DFT results

We ran r2SCAN meta-GGA on AcZn2PN4 (I-42m) (+0.75% biaxial strain in the (100) plane) and found that its V/N is 12.6 Å^3/atom. We ran DFT (PBEsol) on V3Li (Cmmm) and found that its calculated energy band gap is 0.00 eV. We ran HSE06 hybrid DFT on ScLa (P-6m2) (remark: doubtful: it includes the strain energy of another functional's geometry) and found that its formation energy per atom is 0.15 eV atom⁻¹. When Ti3V3C4Si2 (P3m1) is calculated with r2SCAN meta-GGA, the ρ_ph(300 K) in the ab plane is 15.18 μΩ·cm, the phonon-limited resistivity along the c axis at room temperature is 58.40 μΩ·cm, the electron-phonon mass enhancement parameter λ is 0.289 and the 300 K electron mean free path is 11.14 nm.